First-principles data

[r2SCAN] Ir2AuZn8 intermetallic in Cmmm: unscreened plasma frequency = 4.83 eV, rms band velocity at the Fermi level = 6.46 ×10⁵ m/s, interconnect figure of merit ρλ = 14.3 ×10⁻¹⁶ Ω m², minimum plasma frequency = 4.26 eV, ħω_p (max) = 5.78 eV, resistivity–mean free path product along the best axis = 9.74 ×10⁻¹⁶ Ω m²
[r2SCAN] strontium platinum aluminum silicide Sr2Pt4Al3Si in P-4m2: unscreened plasma frequency = 4.54 eV, rms band velocity at the Fermi level = 5.71 ×10⁵ m/s, interconnect figure of merit ρλ = 14.7 ×10⁻¹⁶ Ω m², minimum plasma frequency = 2.82 eV, ħω_p (max) = 5.19 eV, resistivity–mean free path product along the best axis = 11.4 ×10⁻¹⁶ Ω m²
[r2SCAN] Sr3Au2Zn intermetallic in Pnma: unscreened plasma frequency = 2.23 eV, rms band velocity at the Fermi level = 3.17 ×10⁵ m/s, interconnect figure of merit ρλ = 35.1 ×10⁻¹⁶ Ω m², minimum plasma frequency = 1.66 eV, ħω_p (max) = 3.01 eV, resistivity–mean free path product along the best axis = 23.1 ×10⁻¹⁶ Ω m²
[r2SCAN] TiNbMnFe intermetallic in P4mm: unscreened plasma frequency = 3.48 eV, rms band velocity at the Fermi level = 4.73 ×10⁵ m/s, interconnect figure of merit ρλ = 20.3 ×10⁻¹⁶ Ω m², minimum plasma frequency = 2.72 eV, ħω_p (max) = 3.80 eV, resistivity–mean free path product along the best axis = 17.2 ×10⁻¹⁶ Ω m²
[r2SCAN] LaZn9Ga3 intermetallic in C2/m: unscreened plasma frequency = 5.29 eV, rms band velocity at the Fermi level = 8.70 ×10⁵ m/s, interconnect figure of merit ρλ = 16.5 ×10⁻¹⁶ Ω m², minimum plasma frequency = 4.49 eV, ħω_p (max) = 6.38 eV, resistivity–mean free path product along the best axis = 12.2 ×10⁻¹⁶ Ω m²
[r2SCAN] yttrium magnesium rhodium antimonide YMgRh4Sb2 in R-3m: unscreened plasma frequency = 4.08 eV, rms band velocity at the Fermi level = 4.55 ×10⁵ m/s, interconnect figure of merit ρλ = 15.8 ×10⁻¹⁶ Ω m², minimum plasma frequency = 3.67 eV, ħω_p (max) = 4.27 eV, resistivity–mean free path product along the best axis = 15.4 ×10⁻¹⁶ Ω m²
[r2SCAN] hafnium titanium iron arsenide HfTi2Fe4As4 in Pm: unscreened plasma frequency = 1.11 eV, rms band velocity at the Fermi level = 1.36 ×10⁵ m/s, interconnect figure of merit ρλ = 58.2 ×10⁻¹⁶ Ω m², minimum plasma frequency = 0.89 eV, ħω_p (max) = 1.30 eV, resistivity–mean free path product along the best axis = 44.5 ×10⁻¹⁶ Ω m²
[r2SCAN] hafnium vanadium ruthenium boride HfV2Ru5B2 in P4/mbm: unscreened plasma frequency = 2.36 eV, rms band velocity at the Fermi level = 3.28 ×10⁵ m/s, interconnect figure of merit ρλ = 30.7 ×10⁻¹⁶ Ω m², minimum plasma frequency = 1.37 eV, ħω_p (max) = 3.59 eV, resistivity–mean free path product along the best axis = 13.4 ×10⁻¹⁶ Ω m²